First-principles data

At the DFT-HSE06 level, S on Si's site next to interstitial C in diamond cubic Si in Fd-3m (in its lowest form at each charge) shows a shift of the defect formation energy on -1.5% hydrostatic volume change, q = +1, Fermi level pinned at the valence band maximum of 56 meV, a shift of the defect formation energy on +1.5% hydrostatic volume change, q = +1, Fermi level pinned at the valence band maximum of -56 meV, a ΔEf at -2% biaxial strain in the (001) plane, lowest-energy defect orientation, q = +1, EF = E_VBM of -192 meV, a ΔEf at +2% biaxial strain in the (001) plane, lowest-energy defect orientation, q = +1, EF = E_VBM of -114 meV, a ΔE_form (-1% strain, uniaxial stress ∥ [110], q = +1, EF at VBM, most stable orientation) of -15 meV and a ΔE_form (+1% strain, uniaxial stress ∥ [110], q = +1, EF at VBM, most stable orientation) of -38 meV. According to DFT-r2SCAN, a Na-for-Al substitution in AuAl2 in #225 (remark: not checked against measurements) has a dissolution energy of Na with elemental bulk Na and Al as reference states of 1.28 eV. According to PW6B95-D3(BJ)//ωB97X-D3(BJ), the gas-phase protolysis SiHFI2 + HF → SiF2I2 + H2 (remark: the same calculation in ωB97M-V missed its lab check on activation energies) has an activation enthalpy at 298 K relative to the separated reactants on the singlet surface of 127.8 kJ mol⁻¹. According to PBE0-D4//rev-vdW-DF2, solid Ta(C15H28N3)2(C3H9NSi)(NMe2) (C15H28N3 has SMILES CN(C)C(=NC1CCCCC1)[N-]C1CCCCC1, C3H9NSi has SMILES C[Si](C)(C)[N-2]) (molecular crystal, space group P21/c, 4 formula units per primitive cell) (remark: the same calculation in rev-vdW-DF2 missed its lab check on differences between like compounds) has a static sublimation energy without vibrational contributions of 153.1 kJ mol⁻¹, an enthalpy of sublimation at 298 K, estimated as the static sublimation energy minus 2RT of 148.1 kJ mol⁻¹ and a D4 dispersion correction to the static sublimation energy of 188.7 kJ mol⁻¹. At the DFT-r2SCAN level, Ca on Ga's site next to interstitial Ga in beta-Ga2O3 in C2/m (charge 0, on the Ga site with 6 O at 1.94 to 2.07 Å, atom: O with 2 Ga at 1.79 to 1.86 Å and 1 Ca at 2.17 Å, 2.2 Å from the defect) shows a ground-state q_Bader(O) of -1.32 e and a defect-induced change in the Bader charge on oxygen of -0.02 e. According to DFT-HSE06, C on O's site in monoclinic ZrO2 in P21/c (on the O site with 3 Zr neighbours at a mean 2.09 Å, net spin 0 μB at charge +6 and 1 μB at charge +5) (remark: it has rearranged away from the named sites; one charge is never the lowest (negative U); an unsure charge correction; such values missed their lab check) has an emission FWHM at 0 K for electron capture in charge state +6 of 0.43 eV. At the HSE06 on r2SCAN geometries level, an O atom (bonded to 3 In; 3.79 Å from the defect) at an O vacancy holding one H (charge +1; as H on metal; the missing O was bonded to 3 In; nearest metals In at 2.1 Å, In at 2.2 Å, In at 2.9 Å, In at 3.7 Å and In at 3.7 Å) in amorphous In-Ga-Zn-O (In:Ga:Zn = 4:1:1) (remark: such values missed their lab check; a learned potential made the glass) shows a ¹⁷O C_Q of 5.75 MHz. At the DFT-HSE06 level, a B-for-Hf substitution in baddeleyite-type HfO2 (charge +3, B relaxed off the site, like an interstitial beside a vacancy) shows a B–O distance (4th nearest O among the neighbors of B and of its original site) of 1.95 Å, a B–O stretching force constant for the 4th nearest O among the neighbors of B and of its initial site of -3.3 eV/Å², a B–O distance (5th nearest O among the neighbors of B and of its original site) of 2.70 Å, a B–O stretching force constant for the 5th nearest O among the neighbors of B and of its initial site of 0.0 eV/Å², a B–O distance (6th nearest O among the neighbors of B and of its original site) of 2.81 Å and a B–O stretching force constant for the 6th nearest O among the neighbors of B and of its initial site of -0.4 eV/Å².